First-principles data

Within r2SCAN+rVV10, the 180° domain wall on (100) in polar orthorhombic (Pca21) Hf0.5Zr0.5O2 (with the tetragonal pattern kept and the polar layers shifted by half a cell, cations ordered in planes that alternate along c, at -3% biaxial strain across the polar axis) (remark: not checked against measurements) is found to have a computed band gap Eg (of a single domain, on the supercell's k-mesh) of 4.48 eV, a computed band gap Eg (with the walls, on the supercell's k-mesh) of 4.42 eV, a valence-band edge shift with respect to the single domain of 0.04 eV and an Ec − Ec(single domain) of -0.02 eV. wurtzite GaN with Ti on 18.8% of the cation sites and compensating vacancies on 6.25% of the cation sites (stress-free, one quasi-random Ga36Ti9N48 cell, uniform polarization reversal through the layered hexagonal structure) was studied in HSE06 on r2SCAN+rVV10 geometries, where its computed band gap Eg (at the transition state) equals 2.83 eV. Within HSE06, P42/nmc-phase HfO2 with 6.25% Al and 3.12% Si cation substitution, compensated by vacancies on 1.56% of the O sites (zero stress, one Hf29Al2SiO63 special quasirandom structure (SQS)) (remark: not checked against measurements; the tetragonal cell is distorted, and is tetragonal only on average) is found to have a computed band gap Eg (counting any defect levels) of 6.04 eV. polar orthorhombic (Pca21) HfO2 (clamped to the polar phase's (011) plane at -2% biaxial strain, in its own lowest orientation) was studied in LDA (remark: not checked against measurements), where its computed band gap Eg equals 4.34 eV. Within HSE06 on r2SCAN+rVV10 geometries, wurtzite AlN alloyed with Y at 16.7% of the cation sites (Al40Y8N48 SQS (one configuration), (0001) film strained biaxially by 0%, homogeneous +P to -P or reverse switching through the layered hexagonal structure) is found to have a computed band gap Eg (at the transition state) of 3.28 eV. Within r2SCAN, rocksalt-structured GaN with substitutional In at a cation fraction of 4.17% (zero stress, one Ga46In2N48 special quasirandom structure (SQS)) (remark: the same calculation in HSE06 missed its lab check) is found to have a computed band gap Eg (counting any defect levels) of 1.12 eV. Within HSE06 on r2SCAN+rVV10 geometries, the 8-formula-unit cell of α-PbO2-phase TiO2 containing 1 Al and 1 Ta in place of Ti atoms (stress-free P1 structure, lowest-energy arrangement identified) (remark: not checked against measurements; the α-PbO2-type cell's phonons weren't tested) is found to have a computed band gap Eg of 4.29 eV. Within HSE06 on r2SCAN+rVV10 geometries, monoclinic (P21/c) ZrO2 with Mg on 3.12% of the cation sites and compensating vacancies on 1.56% of the O sites (clamped to the polar phase's (001) plane at -2% biaxial strain, in its own lowest orientation, one quasi-random Zr31MgO63 cell) (remark: not checked against measurements) is found to have a computed band gap Eg (counting any defect levels) of 5.24 eV.